Calculated properties

At the HSEsol level, Mg₂ZnSb₂ (#156) (remark: doubtful: the step to a band edge, which was taken from another method's bands, may not hold here) shows a computed widest gap near the Fermi level of 0.231 eV and a computed gap between filled and empty levels of 0.231 eV.

At the revPBE0 level, alpha-cristobalite germanium(IV) oxide (#92) shows a computed widest gap near the Fermi level of 6.372 eV and a computed gap between filled and empty levels of 6.372 eV. When GeO2 (rutile, P42/mnm) is measured, the optical gap is 5.35 eV (direct-allowed transition).

According to HSE06+D3(BJ), elpasolite cesium sodium lanthanum chloride has a computed widest gap near the Fermi level of 6.904 eV and a computed gap between filled and empty levels of 6.904 eV.

At the DD-RSH-CAM level, ordered K₀.₅Na₀.₅NbO₃ (#6) shows a computed widest gap near the Fermi level of 4.417 eV and a computed gap between filled and empty levels of 4.417 eV.

According to DFT-r2SCAN, I_{Te} (site 3 of 5) in ordered WSe₀.₇₅Te₁.₂₅ (#156) (on 1 of 15 sublattice sites) has a computed widest gap near the Fermi level of 0.462 eV and a computed gap between filled and empty levels of 0.000 eV.

At the DFT-HSE06 level, As_{Bi} (site 1 of 2) in Ca₂Bi₂O₇ (#74) (on 1 of 8 sublattice sites) shows a computed widest gap near the Fermi level of 1.620 eV and a computed gap between filled and empty levels of 1.620 eV.

At the vdW-DF-cx level, neutral v_{Te} (next to 4 Cd) in PbCd₃Se₂Te₂ (#6) (32-atom simulation cell) shows a computed widest gap near the Fermi level of 0.839 eV and a computed gap between filled and empty levels of 0.839 eV.

At the DFT (LDA) level, As₁₄BeTe₂₀ (#148) shows a computed widest gap near the Fermi level of 0.286 eV and a computed gap between filled and empty levels of 0.000 eV.

At the r²SCAN+D3(BJ)-ATM level, Ti_{Al} (site 9 of 9) in ordered In₀.₁Al₀.₉Sb (#1) (on 1 of 18 sublattice sites) (remark: doubtful: the cell isn't fully relaxed) shows a computed widest gap near the Fermi level of 0.334 eV and a computed gap between filled and empty levels of 0.334 eV.

At the optB88-vdW level, Se substituting for Al in ZnAl2O4 spinel (Fd-3m) (1 in 16) shows a computed widest gap near the Fermi level of 2.751 eV and a computed gap between filled and empty levels of 0.000 eV.

According to HSE06+D3(BJ), a neutral Cu vacancy (9-fold site) in Cu2HfSe3 (P21/m) (24-atom cell) has a computed widest gap near the Fermi level of 1.197 eV and a computed gap between filled and empty levels of 0.000 eV.

At the HISS level, neutral S_{Pb} (site 2 of 2) in Pb₃Sn₃S₄Se₂ (#2) (36-atom simulation cell) shows a computed widest gap near the Fermi level of 0.773 eV and a computed gap between filled and empty levels of 0.773 eV.

According to DFT-PBEsol, Sn_{Al} in B3 aluminium arsenide (on 1 of 16 sublattice sites) (remark: doubtful: the moment doesn't fit the electron count, so bands are partly filled on this k-mesh) has a computed widest gap near the Fermi level of 1.240 eV and a computed gap between filled and empty levels of 0.000 eV. In the lab, undoped AlAs (F-43m) shows a band gap of 2.16 eV (approximate).

According to DD-r²SCANH, S substituting for F (site 2 of 3) in K2CrOF5 (Cmcm) (10% S) has a computed widest gap near the Fermi level of 3.815 eV, a computed gap between filled and empty levels of 3.815 eV, a net spin moment of the cell of 3 μB and a largest spin moment on one atom of 1.515 μB.

At the B1WC level, Zn₃Ga₂Si₃N₈ (#35) shows a computed widest gap near the Fermi level of 1.637 eV and a computed gap between filled and empty levels of 1.637 eV.

According to DFT-PBEsol, In2GaAl3P6 (C2) has a computed widest gap near the Fermi level of 1.466 eV and a computed gap between filled and empty levels of 1.466 eV.